DFT results

r²SCAN run on hexagonal ZrHfCSe (P6_3mc) finished: B0 = 163 GPa
r²SCAN shifted to the HSE06 gap+SOC run on orthorhombic bismuth selenochloride (Pnma) finished: RI (long-wavelength limit) = 3.02, optical permittivity ε_opt = 9.12, n at 589 nm = 3.60, Δn (long-wavelength limit) = 0.338, double refraction for 589 nm light = 0.621, direct absorption onset at α = 1 μm⁻¹ = 1.93 eV